Computed values

- Cu2ScInS3Te in P1: vdW-DF3-opt2 (remark: doubtful: the cell and its end members may not have kept one structure) energy of mixing from Cu2In2S3Te and Cu2Sc2S3Te in the C2 structure 41.57 meV/atom